Simulation summary

CuSnF6 (space group I4/m) / GGA-PBEsol / E_f: -2.08 eV/atom
WS3 (space group Pm-3m), +0.5% uniaxial strain along [111] / TM (remark: doubtful: the k-mesh, or the interpolation on it, may be too coarse) / E(ε) − E(0): 0.135 meV per atom / longitudinal stress in uniaxial tension (+) or compression (−): 0.357 GPa
CdHgS2 (space group P21/m) / HLE16 / CBM effective mass: 0.28 m₀
Y4CuZnGa2 (space group R-3m) / r²SCAN / E_f: -0.52 eV/atom